Simulation summary

Q: What does PBEsol give for a (11-20) slab of Mg3P2 (space group P-3m1, No. 164) (12.4 Å thin film)?
A: The mean NN distance is 2.555 angstrom, the vertical distance between the film's topmost and bottommost nuclei is 10.52 angstrom and the shortest nearest-neighbor distance is 2.500 angstrom.